Formula	Symmetry	Functional	E_form [eV per atom]
Sc3Al	Pm-3m, no. 221	PBEsol	-0.26